Relaxed structures from a DFT study of these cases:
- an S vacancy with added N near the interface of amorphous SiO2 on monolayer MoS2
- an S vacancy near the interface of amorphous SiO2 on monolayer MoS2

They can include metastable forms and reference structures, such as a clean host or a free molecule. Learned potentials proposed many of the starting structures, and made any amorphous part.

A periodic cell (H8Mo16NO86S31Si41, charge -1), relaxed in r2SCAN+rVV10:
183
Lattice="12.6898 0 0 0 10.9897 0 0 0 22.2049" pbc="T T T"
S 2.306 2.739 1.256
S 5.48 2.73 1.453
S 8.648 2.732 1.476
S 11.826 2.732 1.452
S 0.728 5.488 1.457
S 3.884 5.476 1.454
S 7.06 5.48 1.477
S 10.237 5.489 1.49
S 2.313 8.23 1.5
S 5.476 8.228 1.483
S 8.649 8.239 1.498
S 11.818 8.227 1.491
S 0.714 10.982 1.458
S 3.892 10.982 1.453
S 7.064 10.972 1.483
S 10.232 10.968 1.484
Mo 7.056 1.814 3.03
Mo 10.242 1.818 3.022
Mo 0.812 1.871 2.957
Mo 3.804 1.873 2.954
Mo 2.303 4.459 2.964
Mo 5.469 4.557 3.017
Mo 8.644 4.562 3.035
Mo 11.837 4.564 3.014
Mo 0.726 7.31 3.036
Mo 3.885 7.303 3.03
Mo 7.063 7.306 3.038
Mo 2.306 10.081 3.022
Mo 5.47 10.073 3.03
Mo 11.83 10.067 3.034
Mo 10.238 7.319 3.051
Mo 8.642 10.06 3.05
N 2.305 2.734 3.99
S 11.897 2.732 4.548
S 0.748 0.058 4.569
S 3.86 0.065 4.56
S 5.409 2.724 4.563
S 8.65 2.73 4.59
S 0.758 5.43 4.571
S 3.849 5.423 4.562
S 7.048 5.466 4.589
S 10.247 5.468 4.582
S 2.309 8.24 4.585
S 5.465 8.224 4.579
S 8.639 8.222 4.603
S 11.839 8.231 4.604
S 7.044 10.986 4.596
S 10.245 10.98 4.578
H 11.03 1.093 6.444
H 4.878 8.903 6.703
H 11.745 6.65 7.072
O 11.067 1.278 7.387
O 4.589 9.546 7.362
H 10.195 8.243 7.643
O 9.643 9.043 7.647
O 10.976 3.975 7.682
O 11.044 6.644 7.734
O 0.641 2.74 7.909
O 7.184 9.859 7.975
Si 11.698 2.579 8.07
Si 5.651 10.098 8.437
Si 10.849 5.289 8.622
O 5.298 0.664 8.701
Si 8.42 9.078 8.684
O 3.124 2.167 8.854
O 7.976 7.586 9.142
Si 1.567 2.353 9.194
O 9.362 5.358 9.248
Si 4.576 1.842 9.511
O 5.538 3.13 9.467
O 6.64 5.401 9.506
O 11.443 2.314 9.673
O 12.02 5.187 9.736
O 0.956 0.942 9.779
Si 8.046 6.136 9.805
O 5.531 9.321 9.851
O 8.783 9.849 10.059
O 1.343 3.5 10.34
Si 5.563 4.504 10.305
O 4.075 5.12 10.284
O 1.677 6.089 10.436
O 11.23 10.776 10.433
Si 12.169 1.099 10.463
Si 0.604 4.901 10.678
O 3.737 7.64 10.73
Si 9.715 10.716 11.01
O 9.121 1.245 11.113
O 4.408 1.551 11.098
Si 3.16 6.191 11.058
Si 4.559 8.957 11.064
O 3.477 10.136 11.319
O 8.13 6.09 11.426
O 5.898 4.366 11.896
O 12.466 1.49 12.014
O 10.581 5.989 11.984
Si 3.761 0.512 12.145
O 9.162 3.672 12.18
O 0.205 5.004 12.267
O 7.003 2.136 12.416
Si 8.628 2.149 12.362
Si 9.169 5.296 12.363
O 5.494 8.769 12.381
O 0.776 10.084 12.521
O 9.718 10.091 12.518
O 2.387 1.153 12.694
O 3.12 5.944 12.671
O 12.557 7.623 12.731
Si 0.857 0.679 12.897
Si 11.912 6.147 12.883
Si 6.096 3.297 13.087
O 4.795 0.107 13.331
Si 0.719 8.776 13.464
Si 5.801 9.842 13.563
O 7.321 10.353 13.556
O 9.105 1.343 13.708
O 4.695 2.795 13.737
O 2.23 8.214 13.71
Si 8.882 10.71 13.774
O 8.907 5.607 13.917
Si 2.798 6.728 14.05
O 0.448 0.883 14.439
O 6.94 3.884 14.353
O 11.451 6.015 14.433
O 4.179 6.825 14.905
O 0.072 9.278 14.881
O 1.639 6.005 14.951
O 5.533 9.119 14.97
Si 9.95 6.057 15.061
O 9.405 10.096 15.159
Si 4.115 2.854 15.258
O 2.857 3.834 15.273
O 9.374 7.488 15.537
Si 0.317 10.729 15.578
O 3.644 1.399 15.771
Si 4.846 7.954 15.852
Si 6.824 3.676 15.96
Si 1.853 4.821 16.046
O 5.249 3.453 16.254
O 9.99 4.998 16.279
Si 9.265 8.925 16.264
O 7.645 2.352 16.443
O 1.704 10.687 16.395
O 11.83 0.218 16.534
O 0.556 3.948 16.525
O 3.682 8.642 16.74
O 7.444 4.92 16.802
O 5.979 7.386 16.878
Si 2.727 0.811 16.967
O 7.867 9.152 17.069
O 10.523 8.963 17.257
O 2.496 5.444 17.405
Si 8.928 4.919 17.5
O 9.664 1.108 17.621
O 1.906 1.999 17.684
Si 8.429 2.108 17.847
Si 11.222 0.829 17.889
Si 0.668 3.029 17.887
Si 6.706 8.401 17.947
O 3.652 0.029 18.025
O 12.017 2.201 18.241
Si 3.876 9.421 18.155
O 9.06 3.538 18.326
O 9.264 6.171 18.433
O 0.01 8.499 18.644
O 5.454 9.254 18.564
Si 11.189 9.088 18.721
O 7.353 1.52 18.894
Si 2.148 5.249 18.993
O 1.046 4.042 19.092
O 2.74 8.824 19.137
O 11.313 10.686 19.057
O 7.479 7.812 19.236
O 1.486 6.578 19.615
Si 8.938 7.213 19.631
Si 1.307 8.184 19.586
O 3.536 4.883 19.727
O 10.166 8.296 19.714
H 7.593 1.363 19.809
H 3.591 4.923 20.686
O 8.738 6.472 21.038
O 0.87 8.792 21.009
H 9.492 6.217 21.582
H 1.483 8.724 21.755

A periodic cell (H8Mo16NO86S31Si41, charge +1), relaxed in HSE06+D3(BJ):
183
Lattice="12.6898 0 0 0 10.9897 0 0 0 22.2049" pbc="T T T"
S 2.555 2.684 1.291
S 5.736 2.689 1.508
S 8.899 2.689 1.52
S 12.064 2.687 1.492
S 0.963 5.43 1.492
S 4.151 5.427 1.506
S 7.317 5.438 1.521
S 10.472 5.446 1.504
S 2.567 8.146 1.517
S 5.728 8.177 1.525
S 8.898 8.2 1.523
S 12.059 8.167 1.523
S 0.969 10.911 1.504
S 4.138 10.913 1.501
S 7.307 10.93 1.522
S 10.481 10.923 1.513
Mo 1.043 1.811 2.983
Mo 4.063 1.81 2.988
Mo 10.494 1.773 3.042
Mo 2.553 4.424 2.986
Mo 5.731 4.516 3.047
Mo 12.062 4.523 3.025
Mo 0.967 7.244 3.039
Mo 2.556 9.988 3.037
Mo 12.077 10.006 3.041
Mo 7.309 1.776 3.051
Mo 8.903 4.52 3.052
Mo 4.144 7.242 3.053
Mo 7.32 7.269 3.054
Mo 10.476 7.266 3.055
Mo 5.713 10.017 3.052
Mo 8.893 10.018 3.06
N 2.552 2.678 3.895
S 12.118 2.695 4.53
S 0.981 5.383 4.549
S 0.991 10.956 4.547
S 4.106 10.967 4.546
S 5.683 2.684 4.558
S 8.908 2.688 4.584
S 4.118 5.38 4.561
S 7.319 5.435 4.591
S 10.487 5.433 4.582
S 2.551 8.158 4.582
S 5.728 8.175 4.581
S 8.895 8.184 4.597
S 12.076 8.172 4.581
S 7.299 10.937 4.594
S 10.493 10.928 4.573
O 11.063 1.477 7.072
H 4.558 8.652 7.103
O 4.533 9.593 7.279
H 10.708 0.671 7.449
O 10.939 4.042 7.678
H 11.974 6.949 7.711
H 10.118 8.319 7.706
O 9.564 9.115 7.695
O 11.053 6.721 7.843
O 0.58 2.781 7.909
Si 11.64 2.633 8.042
O 7.098 9.877 7.982
Si 5.557 10.126 8.419
O 5.202 0.691 8.646
Si 10.796 5.325 8.665
Si 8.317 9.102 8.724
O 3.036 2.179 8.861
O 7.908 7.596 9.143
Si 1.483 2.363 9.205
O 9.281 5.376 9.202
Si 4.496 1.855 9.504
O 5.45 3.145 9.459
O 6.576 5.405 9.507
O 11.33 2.266 9.603
O 0.849 0.94 9.729
O 11.949 5.173 9.778
Si 7.979 6.141 9.809
O 5.397 9.305 9.789
O 8.666 9.88 10.087
Si 5.495 4.513 10.311
O 4.016 5.143 10.287
Si 12.077 1.089 10.441
O 1.238 3.48 10.368
O 1.612 6.064 10.446
O 11.117 10.781 10.396
Si 0.534 4.893 10.725
O 3.647 7.647 10.731
Si 4.471 8.964 11.05
Si 9.619 10.733 11.034
O 9.045 1.265 11.135
O 4.35 1.53 11.077
Si 3.092 6.196 11.073
O 3.397 10.139 11.305
O 8.085 6.084 11.42
O 5.825 4.369 11.895
O 12.385 1.476 11.981
O 10.519 5.993 12.011
Si 3.684 0.511 12.131
O 9.106 3.682 12.206
O 0.138 5.017 12.302
O 5.45 8.807 12.33
Si 8.562 2.167 12.393
Si 9.109 5.303 12.385
O 6.943 2.167 12.457
O 0.693 10.086 12.521
O 9.646 10.103 12.528
O 2.306 1.157 12.652
O 3.056 5.962 12.68
O 12.47 7.633 12.772
Si 0.781 0.68 12.878
Si 11.839 6.155 12.921
Si 6.023 3.325 13.105
O 4.712 0.109 13.318
Si 0.643 8.79 13.479
Si 5.737 9.859 13.534
O 7.25 10.381 13.547
O 9.045 1.348 13.723
O 2.151 8.225 13.71
O 4.624 2.821 13.751
Si 8.809 10.722 13.785
O 8.834 5.622 13.932
Si 2.72 6.746 14.055
O 0.386 0.905 14.416
O 6.842 3.937 14.371
O 11.369 6.01 14.465
O 1.556 6.021 14.942
O 4.09 6.849 14.921
O 5.476 9.115 14.929
O 0.022 9.313 14.895
Si 9.869 6.061 15.085
O 9.324 10.095 15.162
Si 4.044 2.883 15.267
O 2.813 3.89 15.308
O 9.3 7.493 15.556
Si 0.237 10.773 15.571
O 3.544 1.439 15.771
Si 4.775 7.987 15.834
Si 6.75 3.695 15.968
Si 1.768 4.854 16.047
O 5.185 3.436 16.284
O 9.891 5.022 16.318
Si 9.21 8.931 16.268
O 7.594 2.379 16.427
O 1.597 10.758 16.433
O 11.73 0.26 16.502
O 0.488 3.957 16.518
O 3.629 8.71 16.718
O 7.346 4.931 16.837
O 5.893 7.426 16.882
Si 2.641 0.867 16.976
O 7.821 9.166 17.093
O 10.481 8.963 17.252
O 2.367 5.506 17.412
Si 8.829 4.927 17.531
O 9.584 1.131 17.631
O 1.861 2.059 17.733
Si 8.347 2.124 17.849
Si 11.143 0.854 17.871
Si 0.59 3.061 17.889
Si 6.635 8.429 17.938
O 3.592 0.088 18.021
Si 3.814 9.479 18.127
O 11.955 2.21 18.236
O 8.945 3.548 18.362
O 9.147 6.157 18.501
O 5.401 9.333 18.538
O 12.633 8.515 18.744
Si 11.121 9.107 18.72
H 6.721 0.869 18.766
O 7.323 1.584 18.977
Si 2.051 5.284 18.999
O 11.26 10.705 19.036
O 0.942 4.088 19.094
O 2.67 8.891 19.108
O 7.38 7.833 19.245
H 3.986 4.265 19.426
Si 8.854 7.259 19.639
Si 1.284 8.21 19.622
O 1.462 6.614 19.681
O 10.07 8.341 19.706
O 3.408 4.926 19.805
O 8.794 6.608 21.115
O 1.019 8.737 21.136
H 8.072 6.005 21.297
H 1.088 9.681 21.281

A periodic cell (H8Mo16NO86S31Si41, charge -1), relaxed in HSE06+D3(BJ):
183
Lattice="12.6898 0 0 0 10.9897 0 0 0 22.2049" pbc="T T T"
S 2.287 2.85 1.236
S 0.7 0.107 1.428
S 3.873 0.107 1.422
S 7.048 0.093 1.448
S 5.46 2.841 1.426
S 8.632 2.843 1.446
S 11.814 2.843 1.427
S 0.713 5.593 1.435
S 3.865 5.58 1.43
S 10.216 0.088 1.45
S 7.042 5.587 1.451
S 10.225 5.596 1.468
S 2.297 8.34 1.473
S 5.46 8.336 1.45
S 8.634 8.345 1.464
S 11.804 8.336 1.46
Mo 0.798 1.982 2.914
Mo 3.784 1.986 2.908
Mo 2.286 4.564 2.924
Mo 7.04 1.921 2.978
Mo 10.227 1.926 2.972
Mo 5.453 4.666 2.972
Mo 8.628 4.671 2.988
Mo 11.822 4.672 2.971
Mo 0.71 7.42 2.987
Mo 3.868 7.413 2.979
Mo 7.048 7.416 2.986
Mo 10.223 7.43 3.001
Mo 2.29 10.192 2.971
Mo 5.455 10.185 2.975
Mo 8.625 10.168 2.995
Mo 11.814 10.178 2.981
N 2.288 2.843 3.937
S 7.029 0.103 4.522
S 10.227 0.098 4.504
S 0.732 0.164 4.499
S 3.845 0.175 4.487
S 5.395 2.831 4.496
S 8.633 2.836 4.519
S 11.877 2.837 4.484
S 0.741 5.542 4.507
S 3.834 5.535 4.497
S 7.034 5.578 4.521
S 10.23 5.58 4.515
S 5.45 8.335 4.502
S 8.624 8.334 4.529
S 11.823 8.344 4.531
S 2.293 8.351 4.514
H 10.99 1.147 6.387
H 4.883 9.088 6.543
H 11.763 6.601 7.079
O 4.609 9.732 7.203
O 11.082 1.271 7.333
O 10.983 3.947 7.7
H 10.168 8.195 7.669
O 9.599 8.979 7.659
O 11.079 6.61 7.752
O 0.646 2.704 7.916
O 7.158 9.821 8.005
Si 11.703 2.546 8.063
Si 5.613 10.086 8.402
Si 10.861 5.259 8.637
Si 8.391 9.04 8.708
O 5.319 0.626 8.829
O 3.119 2.112 8.89
Si 1.558 2.3 9.202
O 7.958 7.559 9.2
O 9.375 5.351 9.257
O 5.504 3.121 9.506
O 6.668 5.345 9.543
Si 4.565 1.823 9.573
O 11.442 2.247 9.656
O 5.351 9.144 9.685
O 0.945 0.883 9.762
O 12.018 5.138 9.758
Si 8.058 6.102 9.837
O 8.763 9.834 10.064
O 4.114 5.163 10.33
O 1.323 3.436 10.355
Si 5.57 4.487 10.352
O 11.213 10.73 10.438
Si 12.166 1.038 10.454
O 1.679 6.013 10.459
Si 0.597 4.839 10.698
O 3.629 7.642 10.905
Si 4.524 8.942 11.029
Si 9.7 10.686 11.018
O 9.117 1.217 11.134
Si 3.136 6.152 11.127
O 4.386 1.583 11.166
O 3.503 10.165 11.291
O 8.146 6.042 11.455
O 5.893 4.33 11.942
O 12.476 1.417 12.002
O 10.587 5.958 12.009
Si 3.76 0.501 12.177
O 9.19 3.636 12.211
O 0.194 4.95 12.282
O 5.58 8.834 12.257
Si 8.646 2.12 12.39
Si 9.185 5.256 12.392
O 7.026 2.123 12.467
O 9.701 10.053 12.519
O 0.802 10.02 12.553
O 2.378 1.101 12.741
O 3.069 5.841 12.724
O 12.562 7.574 12.761
Si 0.85 0.617 12.91
Si 11.918 6.101 12.902
Si 6.11 3.273 13.137
O 4.786 0.065 13.353
Si 0.728 8.717 13.499
Si 5.823 9.818 13.521
O 7.327 10.359 13.585
O 9.138 1.307 13.722
O 4.723 2.762 13.804
O 2.22 8.128 13.76
Si 8.893 10.68 13.785
O 8.925 5.566 13.944
Si 2.782 6.643 14.098
O 0.401 0.831 14.436
O 6.951 3.868 14.398
O 11.464 5.963 14.45
O 4.181 6.742 14.913
O 5.551 9.006 14.872
O 0.086 9.234 14.908
O 1.645 5.934 15.029
Si 9.97 6.015 15.083
O 9.421 10.048 15.156
Si 4.154 2.82 15.326
O 2.888 3.785 15.354
O 9.404 7.449 15.549
Si 0.328 10.69 15.588
O 3.702 1.367 15.847
Si 4.868 7.894 15.811
Si 6.855 3.645 16.002
Si 1.872 4.758 16.122
O 5.288 3.425 16.311
O 10.015 4.967 16.305
Si 9.273 8.886 16.264
O 1.737 10.671 16.359
O 7.678 2.319 16.467
O 11.87 0.164 16.578
O 0.583 3.876 16.595
O 3.723 8.619 16.688
O 7.482 4.878 16.849
O 5.997 7.338 16.842
Si 2.751 0.759 16.999
O 7.863 9.11 17.044
O 10.508 8.932 17.28
Si 8.969 4.868 17.533
O 2.501 5.383 17.483
O 9.697 1.062 17.633
O 1.926 1.925 17.742
Si 11.246 0.772 17.924
Si 8.465 2.062 17.863
Si 6.715 8.344 17.921
Si 0.695 2.956 17.953
Si 3.885 9.338 18.132
O 3.641 10.932 18.057
O 12.044 2.131 18.298
O 9.106 3.483 18.344
O 9.31 6.099 18.486
O 0 8.434 18.648
O 5.457 9.173 18.551
Si 11.186 9.035 18.736
O 7.396 1.476 18.916
Si 2.143 5.194 19.065
O 2.746 8.692 19.074
O 11.318 10.626 19.085
O 1.073 3.962 19.161
O 7.498 7.751 19.197
Si 8.944 7.166 19.644
Si 1.304 8.12 19.576
O 1.441 6.513 19.661
O 10.167 8.247 19.73
H 7.637 1.335 19.83
O 3.526 4.872 19.826
H 3.576 4.961 20.779
O 0.917 8.795 20.978
O 8.708 6.462 21.06
H 9.448 6.196 21.614
H 1.531 8.725 21.719

A periodic cell (H8Mo16NO86S31Si41, net moment 1 μB), relaxed in HSE06+D3(BJ):
183
Lattice="12.6898 0 0 0 10.9897 0 0 0 22.2049" pbc="T T T"
S 2.367 2.793 1.344
S 0.78 0.038 1.531
S 3.95 0.04 1.525
S 7.123 0.043 1.545
S 10.301 0.037 1.544
S 5.547 2.79 1.526
S 8.716 2.787 1.546
S 11.884 2.789 1.522
S 0.783 5.539 1.525
S 3.957 5.532 1.527
S 7.134 5.536 1.543
S 10.3 5.543 1.541
S 5.541 8.283 1.549
S 2.378 8.271 1.568
S 8.719 8.297 1.551
S 11.881 8.279 1.555
Mo 0.858 1.916 3.017
Mo 3.882 1.918 3.012
Mo 2.369 4.535 3.019
Mo 7.122 1.875 3.077
Mo 10.309 1.872 3.074
Mo 5.539 4.617 3.067
Mo 8.72 4.618 3.079
Mo 11.889 4.623 3.061
Mo 3.956 7.348 3.079
Mo 0.784 7.355 3.08
Mo 7.136 7.368 3.077
Mo 10.299 7.369 3.087
Mo 2.368 10.121 3.073
Mo 5.529 10.128 3.076
Mo 8.709 10.118 3.084
Mo 11.894 10.119 3.079
N 2.369 2.786 3.979
S 7.114 0.05 4.619
S 10.299 0.039 4.603
S 0.806 0.089 4.596
S 3.924 0.102 4.586
S 5.49 2.788 4.59
S 8.719 2.786 4.616
S 11.941 2.797 4.57
S 0.805 5.487 4.595
S 3.929 5.483 4.594
S 7.127 5.531 4.611
S 10.306 5.529 4.611
S 2.37 8.279 4.613
S 5.541 8.276 4.598
S 8.71 8.284 4.621
S 11.894 8.281 4.621
H 4.884 8.897 6.723
O 11.147 1.389 7.101
H 11.866 6.71 7.262
O 4.618 9.625 7.291
H 10.802 0.572 7.463
O 10.999 3.971 7.681
H 10.219 8.313 7.714
O 9.681 9.119 7.747
O 11.071 6.647 7.794
O 0.65 2.728 7.918
Si 11.71 2.567 8.04
O 7.187 9.847 8.004
Si 5.645 10.101 8.434
Si 10.857 5.268 8.644
O 5.307 0.658 8.741
Si 8.409 9.076 8.74
O 3.109 2.131 8.883
O 8.014 7.564 9.145
Si 1.554 2.321 9.211
O 9.359 5.326 9.232
Si 4.569 1.837 9.536
O 5.507 3.137 9.465
O 6.651 5.387 9.507
O 11.403 2.225 9.613
O 0.925 0.901 9.753
O 12.008 5.132 9.767
Si 8.059 6.11 9.809
O 5.471 9.249 9.79
O 8.729 9.844 10.121
Si 5.559 4.509 10.305
O 4.09 5.159 10.278
O 1.308 3.447 10.368
O 1.668 6.033 10.446
O 11.189 10.743 10.42
Si 12.148 1.053 10.451
Si 0.592 4.859 10.711
O 3.663 7.655 10.766
Si 4.531 8.951 11.046
O 9.12 1.235 11.147
O 4.411 1.56 11.122
Si 3.144 6.184 11.071
Si 9.691 10.701 11.051
O 3.484 10.155 11.29
O 8.145 6.057 11.425
O 5.88 4.356 11.892
O 12.451 1.447 11.992
O 10.581 5.974 12.01
Si 3.755 0.509 12.148
O 9.179 3.656 12.21
O 0.193 4.981 12.293
O 5.502 8.785 12.335
Si 8.629 2.144 12.395
O 7.01 2.151 12.446
Si 9.174 5.278 12.384
O 0.767 10.056 12.524
O 9.716 10.082 12.552
O 2.37 1.13 12.683
O 3.115 5.926 12.677
O 12.542 7.6 12.763
Si 0.845 0.65 12.888
Si 11.905 6.125 12.914
Si 6.084 3.305 13.093
O 4.775 0.084 13.335
Si 0.711 8.756 13.476
Si 5.795 9.83 13.54
O 7.309 10.353 13.551
O 9.097 1.329 13.734
O 4.693 2.785 13.744
O 2.217 8.191 13.715
Si 8.865 10.701 13.797
O 8.901 5.591 13.933
Si 2.783 6.709 14.052
O 0.43 0.866 14.423
O 6.898 3.922 14.36
O 11.433 5.988 14.46
O 1.62 5.981 14.937
O 4.153 6.813 14.917
O 5.538 9.079 14.932
O 0.08 9.271 14.89
Si 9.934 6.043 15.083
O 9.372 10.08 15.179
Si 4.105 2.849 15.256
O 2.85 3.826 15.266
O 9.358 7.477 15.54
Si 0.301 10.727 15.572
O 3.631 1.401 15.776
Si 4.832 7.951 15.835
Si 6.802 3.682 15.958
Si 1.828 4.799 16.027
O 5.233 3.436 16.267
O 9.956 5.012 16.323
Si 9.258 8.905 16.273
O 7.634 2.358 16.413
O 1.678 10.71 16.403
O 11.805 0.203 16.517
O 0.539 3.917 16.501
O 3.685 8.673 16.716
O 7.409 4.913 16.824
O 5.947 7.386 16.882
Si 2.708 0.823 16.965
O 7.864 9.13 17.09
O 10.521 8.93 17.259
O 2.459 5.423 17.387
Si 8.887 4.906 17.531
O 9.641 1.111 17.577
O 1.909 2.013 17.701
Si 8.402 2.095 17.826
Si 11.191 0.82 17.866
Si 0.643 3.019 17.872
Si 6.684 8.39 17.942
O 3.646 0.046 18.02
Si 3.864 9.436 18.133
O 12.004 2.178 18.219
O 9.001 3.516 18.342
O 9.197 6.126 18.511
O 5.453 9.296 18.536
O 12.672 8.504 18.721
Si 11.159 9.083 18.732
H 6.816 0.804 18.773
O 7.392 1.546 18.958
Si 2.117 5.237 18.975
O 11.268 10.684 19.038
O 1.011 4.039 19.073
O 2.729 8.837 19.108
O 7.426 7.796 19.246
H 3.969 4.136 19.575
O 1.511 6.582 19.593
Si 1.316 8.182 19.598
Si 8.897 7.223 19.659
O 10.114 8.303 19.708
O 3.457 4.907 19.816
O 8.83 6.582 21.129
O 0.961 8.757 21.057
H 8.041 6.115 21.407
H 1.618 8.662 21.754

A periodic cell (H8Mo16O86S32Si41), relaxed in r2SCAN+rVV10:
183
Lattice="12.6898 0 0 0 10.9897 0 0 0 22.2049" pbc="T T T"
S 2.413 2.747 1.498
S 5.585 2.741 1.499
S 8.753 2.739 1.49
S 11.933 2.744 1.491
S 0.83 5.496 1.5
S 3.998 5.486 1.506
S 7.162 5.481 1.497
S 10.343 5.492 1.503
S 2.422 8.236 1.534
S 5.583 8.235 1.501
S 8.754 8.244 1.499
S 11.923 8.232 1.506
S 0.83 10.983 1.501
S 3.996 10.983 1.503
S 7.165 10.98 1.499
S 10.34 10.977 1.494
Mo 10.342 1.827 3.042
Mo 8.752 4.569 3.05
Mo 7.174 7.314 3.047
Mo 0.829 1.827 3.051
Mo 3.999 1.828 3.054
Mo 7.171 1.823 3.054
Mo 2.41 4.573 3.062
Mo 5.586 4.569 3.061
Mo 11.932 4.577 3.05
Mo 0.821 7.32 3.066
Mo 4.006 7.315 3.066
Mo 10.336 7.325 3.059
Mo 2.414 10.077 3.07
Mo 5.582 10.069 3.061
Mo 8.748 10.064 3.057
Mo 11.933 10.066 3.052
S 0.821 0.001 4.619
S 4 0.007 4.617
S 2.412 2.739 4.615
S 5.586 2.737 4.616
S 8.759 2.739 4.608
S 11.932 2.749 4.593
S 0.819 5.487 4.62
S 4 5.482 4.62
S 7.174 5.485 4.613
S 10.336 5.487 4.604
S 2.414 8.238 4.623
S 5.597 8.229 4.609
S 8.745 8.23 4.611
S 11.922 8.239 4.62
S 7.167 10.986 4.617
S 10.339 10.977 4.59
H 11.027 1.087 6.465
H 4.689 8.59 7.073
O 10.996 1.313 7.396
O 4.529 9.484 7.388
H 11.956 6.877 7.503
H 10.128 8.225 7.625
O 9.564 9.017 7.597
O 10.939 4.006 7.677
O 11.049 6.686 7.765
O 0.589 2.754 7.893
O 7.128 9.856 7.952
Si 11.647 2.608 8.083
Si 5.602 10.096 8.439
O 5.216 0.664 8.597
Si 10.82 5.314 8.633
Si 8.363 9.073 8.666
O 3.072 2.179 8.809
O 7.905 7.586 9.128
Si 1.522 2.365 9.18
O 9.317 5.38 9.206
O 5.497 3.11 9.425
Si 4.524 1.831 9.46
O 6.602 5.384 9.474
O 11.401 2.342 9.681
O 12 5.202 9.728
O 0.905 0.957 9.758
Si 7.997 6.135 9.79
O 5.523 9.377 9.882
O 8.759 9.844 10.024
O 4.034 5.096 10.24
O 1.312 3.512 10.325
Si 5.524 4.483 10.271
O 1.655 6.101 10.413
O 11.191 10.79 10.411
Si 12.125 1.114 10.461
O 3.755 7.62 10.649
Si 0.583 4.915 10.677
O 4.366 1.502 11.036
Si 3.147 6.191 11.02
Si 9.676 10.714 10.991
O 9.074 1.239 11.09
Si 4.529 8.947 11.062
O 3.42 10.098 11.314
O 8.093 6.077 11.406
O 5.856 4.349 11.858
O 12.43 1.502 12.007
O 10.546 5.968 11.969
Si 3.718 0.491 12.112
O 9.117 3.661 12.161
Si 8.582 2.139 12.345
O 0.183 5.018 12.259
O 6.958 2.124 12.397
Si 9.13 5.283 12.351
O 5.441 8.74 12.389
O 0.724 10.091 12.497
O 9.678 10.081 12.494
O 3.119 5.966 12.633
O 2.352 1.151 12.655
O 12.503 7.629 12.712
Si 0.823 0.681 12.882
Si 11.872 6.149 12.874
Si 6.052 3.289 13.059
O 4.762 0.102 13.293
Si 0.675 8.779 13.438
O 7.282 10.333 13.533
Si 5.758 9.834 13.552
O 9.061 1.329 13.687
O 4.649 2.786 13.699
O 2.19 8.22 13.667
Si 8.841 10.696 13.754
O 8.868 5.598 13.902
Si 2.766 6.739 14.013
O 6.889 3.892 14.32
O 0.434 0.884 14.427
O 11.41 6.013 14.423
O 1.594 6.002 14.886
O 4.131 6.839 14.892
O 0.042 9.279 14.862
O 5.482 9.136 14.971
Si 9.908 6.048 15.05
O 9.364 10.084 15.14
Si 4.065 2.852 15.219
O 2.8 3.825 15.22
O 9.329 7.478 15.525
Si 0.287 10.728 15.561
O 3.6 1.397 15.74
Si 4.798 7.962 15.843
Si 6.767 3.688 15.928
Si 1.799 4.82 15.984
O 5.191 3.467 16.215
Si 9.233 8.917 16.247
O 9.945 4.994 16.273
O 7.582 2.361 16.412
O 1.665 10.684 16.393
O 11.791 0.216 16.507
O 0.504 3.95 16.475
O 3.637 8.644 16.742
O 7.391 4.929 16.773
Si 2.689 0.819 16.943
O 5.935 7.395 16.868
O 7.845 9.145 17.074
O 10.503 8.951 17.231
O 2.441 5.457 17.338
Si 8.87 4.913 17.481
O 9.62 1.113 17.576
O 1.864 2.012 17.651
Si 8.373 2.098 17.806
Si 0.621 3.037 17.84
Si 11.177 0.838 17.852
Si 6.666 8.406 17.935
O 3.619 0.049 18.008
Si 3.843 9.442 18.142
O 11.972 2.208 18.208
O 8.986 3.53 18.306
O 9.206 6.158 18.431
O 5.421 9.272 18.553
O 12.659 8.515 18.678
Si 11.145 9.099 18.701
O 7.31 1.479 18.851
Si 2.111 5.255 18.924
O 1 4.059 19.042
O 11.255 10.699 19.031
O 2.711 8.857 19.143
O 7.423 7.812 19.238
O 3.51 4.872 19.637
O 1.477 6.585 19.577
Si 8.889 7.219 19.609
Si 1.288 8.19 19.577
H 7.616 1.065 19.659
O 10.112 8.308 19.69
H 3.576 4.917 20.593
O 8.72 6.502 21.044
O 0.892 8.75 21.042
H 9.513 6.19 21.494
H 1.591 8.77 21.705
